Task: estimate the HSE06 result for Ti2Cu2NaTe4 in #160.
Answer: computed band gap 0.00 eV

Task: estimate the r2SCAN+U result for FeZnBi2O6 in #6.
Answer: computed band gap 0.11 eV

Q: What does PBE give for Ga5RhU in #123?
A: The computed band gap is 0.00 eV.

Task: estimate the r2SCAN+U result for Cr2O7As in #2.
Answer: volume 12.8 Å³ per atom

Q: What does PBEsol+DMFT at 600 K, paramagnetic give for MnCaO2 in #227 (double counting: following, kelvin: 600)?
A: The gap of the paramagnet by DMFT is 4.5 eV, the paramagnet's largest lasting local moment along one axis by DMFT is 4.9 μB and the largest instantaneous local moment along one axis by DMFT is 4.87 μB.

Q: What does HSE06 give for CrK2O3 in #63?
A: The computed band gap is 3.14 eV.

Task: estimate the r2SCAN result for Ti4Al3 in P6/mmm.
Answer: magnetic moment 0.00 μB per atom

Task: estimate the r2SCAN result for Pd3Li2O7 in #12.
Answer: density 5.69 g/cm³, energy above competing phases 64 meV/atom and cohesive energy 3.85 eV/atom

Q: What does HSE06 give for EuB2O3F2 in #157?
A: The band gap by HSE06 is 5.03 eV.

Task: estimate the r2SCAN result for SnZrSrBaO6 in #216.
Answer: magnetic moment 0.00 μB per atom

Q: What does HSE06 give for NaAgGa2O4 in I-4?
A: The computed least direct gap is 2.90 eV.

Q: What does r2SCAN give for V2ZrLi2O5 in #12?
A: The largest atomic moment is 1.95 μB, the magnetisation is 0.00 T and the lead of parallel spins over the best other order is -299 meV per magnetic atom.

Q: What does r2SCAN+rVV10 give for Cs9Mn2Te4Cl5 in I4/mmm?
A: The magnetic moment is 0.00 μB per atom.

Q: What does r2SCAN give for Hf2Os2Ir4B in I4/mmm?
A: The density is 19.36 g/cm³, the energy above competing phases is 17 meV/atom, the cohesive energy is 7.81 eV/atom and the states at Fermi level is 0.33 per eV per atom.

Q: What does r2SCAN give for BaC2N2 in #137?
A: The computed least direct gap is 5.27 eV.

Q: What does r2SCAN+rVV10 give for AmTe in Fm-3m?
A: The density is 9.32 g/cm³, the cohesive energy is 4.27 eV/atom and the states at Fermi level is 0.20 per eV per atom.